{"compound": "C14H14OSe", "space_group": "P-1", "method": "r2SCAN+rVV10", "nearest-neighbour H–O distance [angstrom]": 0.98, "nearest-neighbour C–H distance [angstrom]": 1.08, "nearest-neighbour C–O distance [angstrom]": 1.36, "shortest C–C distance [angstrom]": 1.38, "nearest-neighbour C–Se distance [angstrom]": 1.92}
{"compound": "MnFe4Ir15", "space_group": "P4/mmm", "method": "r2SCAN", "manganese electric field gradient (V_zz) [×10²¹ V/m²]": -1.36, "asymmetry parameter of the electric field gradient at Mn": 0.25, "absolute value of the nuclear quadrupole coupling constant of manganese [MHz]": 10.8, "highest ν_NQR(Mn) [MHz]": 3.22}
{"compound": "Sc3MgAg2", "space_group": "P4/mmm", "method": "r2SCAN", "Sc 3d PDOS per atom integrated over occupied states": 1.9, "normalized first moment of the occupied Sc 3d projected density of states about E_F [eV]": -1.40, "Ag 4d PDOS per atom integrated over occupied states": 9.7, "normalized first moment of the occupied Ag 4d projected density of states about E_F [eV]": -5.33}
{"compound": "Cr3SeI4Cl3", "space_group": "P3m1", "method": "r2SCAN+U+rVV10", "chromium electric field gradient (V_zz) [×10²¹ V/m²]": -0.62, "asymmetry parameter of the electric field gradient at Cr": 0.30, "absolute value of the nuclear quadrupole coupling constant of chromium [MHz]": 2.24, "highest ν_NQR(Cr) [MHz]": 1.13, "selenium electric field gradient (V_zz) [×10²¹ V/m²]": -6.73, "asymmetry parameter of the electric field gradient at Se": 0.00}
{"compound": "CsHg2", "space_group": "Imma", "method": "r2SCAN", "enthalpy of formation [eV/atom]": -0.29}
{"compound": "AgZr(BO3)2", "space_group": "C2/c", "method": "HSE06", "largest unsigned sphere-projected magnetic moment among silver sites [μB]": 0.48}
{"compound": "V5WMo6", "space_group": "Immm", "method": "r2SCAN", "elastic stiffness C11 [GPa]": 355, "elastic stiffness C12 [GPa]": 160, "elastic stiffness C13 [GPa]": 229, "elastic stiffness C22 [GPa]": 430, "elastic stiffness C23 [GPa]": 160, "elastic stiffness C33 [GPa]": 355}
{"compound": "CsTlCoCl4", "space_group": "P21/m", "method": "r2SCAN+U+rVV10", "⟨V_Bader⟩(Cs) [Å^3]": 37.7, "⟨V_Bader⟩(Tl) [Å^3]": 30.1, "⟨V_Bader⟩(Co) [Å^3]": 12.3, "⟨V_Bader⟩(Cl) [Å^3]": 32.0}
{"compound": "MnCoPtGa", "space_group": "F-43m", "method": "r2SCAN", "bulk elastic modulus [GPa]": 181}
{"compound": "ThPu2F11", "space_group": "Ibam", "method": "r2SCAN+U", "theoretical energy gap [eV]": 0.00}
{"compound": "YAB (YAl3(BO3)4)", "space_group": "R32", "experiment": "Debye temperature 820 K (calorimetric, approximate value, from 1.5-25 K data, specific heat)", "method": "r2SCAN", "Pugh's ratio B/G": 2.24, "speed of longitudinal sound waves [km s⁻¹]": 9.35, "speed of sound (transverse waves) [km s⁻¹]": 4.95, "v_m [km s⁻¹]": 5.53, "Debye temperature [K]": 792, "minimum phonon thermal conductivity [W/mK]": 2.5}
{"compound": "La2MnGe3", "space_group": "Pmm2", "method": "r2SCAN", "partial DOS of La 5d states at E_F per eV and La atom": 0.64, "partial DOS of La 4f states at E_F per eV and La atom": 0.089, "partial DOS of Mn 3d states at E_F per eV and Mn atom": 0.44, "partial DOS of Ge 4s states at E_F per eV and Ge atom": 0.042, "partial DOS of Ge 4p states at E_F per eV and Ge atom": 0.20}
{"compound": "VAlB4", "space_group": "P6/mmm", "method": "r2SCAN", "bulk elastic modulus [GPa]": 222}
{"compound": "K3As", "space_group": "P63/mmc", "method": "r2SCAN+rVV10", "⟨V_Bader⟩(K) [Å^3]": 26.7, "⟨V_Bader⟩(As) [Å^3]": 65.4}
{"compound": "MgAgGa", "space_group": "P-62m", "method": "r2SCAN", "magnesium electric field gradient (V_zz) [×10²¹ V/m²]": -0.18, "asymmetry parameter of the electric field gradient at Mg": 0.99, "absolute value of the nuclear quadrupole coupling constant of magnesium [MHz]": 0.869, "highest ν_NQR(Mg) [MHz]": 0.230, "gallium electric field gradient (V_zz) [×10²¹ V/m²]": 5.19, "asymmetry parameter of the electric field gradient at Ga": 0.36}
{"compound": "K2CuVS4", "space_group": "Fddd", "method": "r2SCAN+rVV10", "⟨V_Bader⟩(K) [Å^3]": 21.1, "⟨V_Bader⟩(Cu) [Å^3]": 13.4, "⟨V_Bader⟩(V) [Å^3]": 9.5, "⟨V_Bader⟩(S) [Å^3]": 31.6}